Computed values

At the rev-vdW-DF2 level, the reaction Rh(hfac)(CO)2* → Rh(hfac)(CO)* + CO* on Rh(111) precovered with 5.7 CO per nm² (1.57 nm² cell, hfac: hexafluoroacetylacetonate) shows a rhodium-carbon distance in the activated complex (bond being broken) of 2.75 Å, a rigid-slab imaginary frequency at the first-order saddle point, given as a positive number of 174 cm⁻¹, a transition-state net Bader charge of the adsorbate of -0.52 e and a zero-point energy contribution to the forward activation barrier of -0.01 eV.